{"formula": "Rh5Ti3", "sg": "Pbam", "case": "strained +2.25% in shear between [100] and [001]", "xc": "DFT (PBE)", "electronic density of states near the Fermi level (within about 0.4 eV) [states/eV per atom]": 0.542, "total energy per atom referenced to zero strain [meV per atom]": 2.252, "shear component of the stress tensor [GPa]": 2.183}